formula; space group; case; theory; result
NbSn2Se6; C2/m, monoclinic; -; DFT-LDA; density of states N(E) averaged over approximately E_F ± 0.2 eV 0.260 states/eV per atom
PtAg2Au2; Cm, monoclinic; -; v2-sregTM; density of states N(E) averaged over approximately E_F ± 0.2 eV 0.305 states/eV per atom
Ta5Al; C2/m, monoclinic; external pressure of 9 GPa; r2SCAN meta-GGA; density of states N(E) averaged over approximately E_F ± 0.2 eV 0.706 states/eV per atom
Ni3C; R-3c, rhombohedral; -; r2SCAN meta-GGA; density of states N(E) averaged over approximately E_F ± 0.2 eV 0.621 states/eV per atom
rock-salt HgSe; -; -; sX-LDA; "density of states N(E) averaged over approximately E_F ± 0.2 eV 0.400 states/eV per atom; mean magnitude of the group velocity on the Fermi surface 6.312 10⁵ m/s"
Fe3CoN4; P-43m; +1.5% biaxial strain in the (001) plane; LAK; density of states N(E) averaged over approximately E_F ± 0.2 eV 0.382 states/eV per atom
Ta4Re; I4/m, tetragonal; -; TM; density of states N(E) averaged over approximately E_F ± 0.2 eV 0.803 states/eV per atom
Sr2Pd2Ag; C2/c, monoclinic; -; DFT-LDA; density of states N(E) averaged over approximately E_F ± 0.2 eV 0.313 states/eV per atom
Nb2Co; P-3m1; on the lattice of Nb2Ru; r2SCAN meta-GGA; "density of states N(E) averaged over approximately E_F ± 0.2 eV 0.784 states/eV per atom; spin polarization near E_F 24.05 %; maximum spin magnetic moment on a single atom 1.654 μB"
AlB2N2Sb; P3m1, trigonal; same cell size and shape as AlB2N2As; HSE06 hybrid DFT; density of states N(E) averaged over approximately E_F ± 0.2 eV 0.125 states/eV per atom
ScPdLiAl; F-43m, cubic; same cell size and shape as ScNiLiAl; HSE06 hybrid DFT; "density of states N(E) averaged over approximately E_F ± 0.2 eV 0.574 states/eV per atom; mean magnitude of the group velocity on the Fermi surface 4.197 10⁵ m/s; Voigt–Reuss–Hill shear modulus 59.06 GPa; isotropic Young's modulus in the Voigt–Reuss–Hill (VRH) scheme 155.1 GPa; C11 192.2 GPa; C12 111.2 GPa"
AgAu; Pmma, orthorhombic; -; rSCAN; "density of states N(E) averaged over approximately E_F ± 0.2 eV 0.273 states/eV per atom; mean magnitude of the group velocity on the Fermi surface 11.73 10⁵ m/s"
chi-WCo3; -; -2.4% biaxial strain parallel to (0001); GGA-PBEsol; "density of states N(E) averaged over approximately E_F ± 0.2 eV 0.843 states/eV per atom; spin polarization near E_F 0.31 %; maximum spin magnetic moment on a single atom 0.253 μB; ⟨σ_∥⟩ (tension positive) -17.46 GPa"
Fe3CoPd2; C2/m, monoclinic; -; r2SCAN meta-GGA; "density of states N(E) averaged over approximately E_F ± 0.2 eV 0.762 states/eV per atom; spin polarization near E_F -70.52 %; Voigt–Reuss–Hill shear modulus 47.80 GPa; isotropic Young's modulus in the Voigt–Reuss–Hill (VRH) scheme 131.4 GPa; maximum spin magnetic moment on a single atom 3.266 μB; isotropic Poisson ratio (VRH) 0.375"
Ta3Al4; I4/mmm, tetragonal; -; r2SCAN meta-GGA; density of states N(E) averaged over approximately E_F ± 0.2 eV 0.647 states/eV per atom
layered perovskite Sr2VO4; -; -1.5% biaxial strain parallel to (001); r2SCAN meta-GGA; "density of states N(E) averaged over approximately E_F ± 0.2 eV 0.217 states/eV per atom; spin polarization near E_F 95.07 %; maximum spin magnetic moment on a single atom 0.995 μB; E_strained − E_unstrained 5.892 meV/atom; ⟨σ_∥⟩ (tension positive) -4.921 GPa"